Computed values

At the DFT-PBE level, Nb2SeS (P-6m2) shows an energy of formation of -0.77 eV per atom.